Simulation summary

Crystal & Space group & Method & Remark & ΔE (vs. P3̄ phase) [meV per atom] \\
\hline
copper(II) hexafluorozirconate & I4/m, tetragonal & OFR2 & doubtful: it includes the strain energy of another functional's geometry & -85.26 \\